DFT results

| compound | space group | system | functional | result | measured |
|---|---|---|---|---|---|
| ScGa2B3N6 | Cm | - | HSEsol | calculated minimum vertical band gap 3.963 eV | - |
| Co2VAsO7 | Cm | - | PBE+U | formation energy from the elements -1.79 eV/atom | - |
| TiIrO4 | Pmmm | ε_[010] = +2%, uniaxial | PBE | unit-cell parameter a 3.066 Å; b-axis lattice constant 6.585 Å; length of lattice vector c 6.546 Å; calculated density 7.642 g/cc; average nearest-neighbor distance 1.990 Å; minimum distance from O to its nearest neighbors 1.982 Å | - |
| SrFeGe | Cmcm | - | PBE | unit-cell parameter a 4.229 Å; b-axis lattice constant 7.309 Å; length of lattice vector c 18.87 Å | - |
| Ag2LiScF6 | Fm-3m | at 6 GPa | PBE | volume per atom 12.0 A^3/atom | - |
| BaHfV2O7 | Imma | - | r²SCAN | formation energy from the elements -2.93 eV/atom | - |
| B2 CoAl | Pm-3m | - | LDA (VWN) | D(E) averaged from about 0.2 eV below to about 0.2 eV above E_F 0.413 states/eV per atom | - |
| Ag2S | P21/m | - | PBEsol | shortest interatomic distance involving Ag 2.390 Å | - |
| YSbTe4 | P-6m2 | - | rev-vdW-DF2 | D(E) averaged from about 0.2 eV below to about 0.2 eV above E_F 0.532 states/eV per atom | - |
| Al4PAs3 | Amm2 | under biaxial strain of +1.5% in the (001) plane | PBE | volume per atom 23.2 A^3/atom | - |
| MnAu2 | I4/mmm | at 5 GPa | r²SCAN | net spin moment 1.37 μB/atom | MnAu2 (tetragonal, I4/mmm) at ambient pressure: saturation moment per atom 1.13 μB (in a saturating field, field-induced ferromagnetic state, fields up to 300 kOe, pulsed-field magnetization) |
| HfTi3Si8 | Amm2 | - | WC | D(E) averaged from about 0.4 eV below to about 0.4 eV above E_F 0.292 states/eV per atom | - |